DFT results

r²SCAN gives hexagonal PrPtSn (P-62m, No. 189) a formation energy of -1.1 eV per atom.